DFT results

With PBEsol on rescaled r2SCAN geometries, we obtain for an unsupported (100) film with a thickness of 1.5 nm, made of Nb3Al in Pm-3n (slab of 11 atomic layers ending in aluminum/niobium planes on both sides) (remark: functionals differ widely on its moments) a largest atomic magnetic moment of 0.00 μB.
With RPBE on rescaled r2SCAN geometries, we obtain for a free-standing 1.75 nm thick (100) film of CoSi in P213 (32 atomic layers, both faces Co/Si-terminated and cut 0.87 Å above the next Co/Si layer, with 5.2 O atoms/nm² adsorbed in an ordered layer on the top face) a largest atomic magnetic moment of 0.72 μB, a lowest atomic magnetic moment (negative if opposed to the largest) of -0.02 μB and a net sum of the atomic magnetic moments (per 33-atom cell) of 1.80 μB.
With PBEsol on rescaled r2SCAN geometries, we obtain for an unsupported (100) film with a thickness of 0.22 nm, made of TaN in Fm-3m (thickness of 1 atomic plane) a largest atomic magnetic moment of 0.54 μB, a lowest atomic magnetic moment (negative if opposed to the largest) of -0.04 μB and a net sum of the atomic magnetic moments (per 2-atom cell) of 0.50 μB.
Calculations on a free-standing [10-10] nanowire (d = 0.42 nm) of Ti in P63/mmc (4 atoms/cell) with RPBE on rescaled r2SCAN geometries yield a largest atomic magnetic moment of 1.10 μB and a net sum of the atomic magnetic moments (per 4-atom cell) of 4.40 μB.